monoclinic HfO<sub>2</sub> in P2<sub>1</sub>/c, N–F defect pair (N<sub>i</sub>–F<sub>O</sub>), charge +1, spin 1/2, on the O site with 3 Hf at a mean 2.08 Å, about C1 symmetry, nucleus: Hf with 7 O at 2.04 to 2.31 Å and 1 N at 2.78 Å, 2.78 Å from the atom with the most spin by HSE (remark: this charge is never the stable one; the isotropic part lacks core polarization) => principal ¹⁷⁷Hf hyperfine value (smallest in size) -2.29 MHz, principal ¹⁷⁷Hf hyperfine value (middle in size) -3.67 MHz, principal ¹⁷⁷Hf hyperfine value (largest in size) -4.64 MHz
elementary step HCOOH* + Br* → HCOO* + HBr* on Mo(321) by harmonic transition-state theory on RPBE//rev-vdW-DF2 => log10 of the forward rate constant in s⁻¹ (200 °C, per site at unit coverages) -0.2, log10 of the forward rate constant in s⁻¹ (300 °C, per site at unit coverages) 2.3, log10 of the forward rate constant in s⁻¹ (400 °C, per site at unit coverages) 4.0, log10 of the backward rate constant in s⁻¹ (300 °C, per site at unit coverages) 11.9
hydroxylated (0001) surface of α-Al<sub>2</sub>O<sub>3</sub> with a bridging OH density of 15.3 nm⁻², Zn atom (in C2H5Zn; bonded to C, and to 3 O of the surface) of the adsorbed product of the step O-H* + ZnEt2 → O-ZnEt* + C2H6, adsorbate coverage of 0.73 per nm² by PBEsol ΔSCF on r²SCAN+rVV10 geometries (remark: its lab check passed, but had no case like this; its calibration, in a metal, may not carry over; the product may have lower forms) => core-level Zn 2p3/2 binding energy (from the vacuum level of the adsorbate-free surface, calibrated to one measured line) 1025.55 eV
gaseous TaCl5(OH2)⁺, doublet, cation of: aquapentachlorotantalum by ωB97X-D3(BJ) => shortest Ta-Cl distance (center to ligand) 2.214 Å, longest Ta-Cl distance (center to ligand) 2.455 Å, Ta-O distance 2.267 Å, smallest Cl-Ta-Cl angle 63 degrees, largest Cl-Ta-Cl angle 155 degrees, smallest Cl-Ta-O angle 79 degrees